DFT results

Task: estimate the r²SCAN result for ErSi/diamond (110).
Answer: interfacial energy γ 3.58 J/m2

Task: estimate the r²SCAN result for Nb3In/3C-SiC (110).
Answer: interfacial energy γ 1.43 J/m2

Q: What does r²SCAN give for ZrN on Si(111)?
A: The interfacial energy γ is 1.48 J/m2.

Q: What does r²SCAN give for Hf2Ga/In2AsP (001)?
A: The interfacial energy γ is -0.01 J/m2.